Computed values

PBEsol predicts that TiAs in P6₃/mmc, hexagonal (+3% shear strain between [1-100] and [11-20]) has a mean distance to the nearest neighbour of 2.527 Å, a shortest distance from As to its first shell of neighbours of 2.500 Å and a longest distance from As to its first shell of neighbours of 2.627 Å.